DFT results

According to r2SCAN, Zn3CdS3Se in R3m has a lattice constant a of 7.903 Å, a lattice constant c of 9.631 Å, a density of 4.626 g/cm³, a mean distance to the nearest neighbour of 2.386 Å and a mean distance from Zn to its 4 nearest neighbours of 2.379 Å.
At the PBE level, a Ga-on-Cu substitution (Ga_Cu) in Cu2Ni in Fm-3m (substitution level 1/16) shows a lattice constant a of 5.509 Å, a mean distance from the doped site to its 4 nearest neighbours of 2.364 Å and a change in volume per atom of 0.975 %.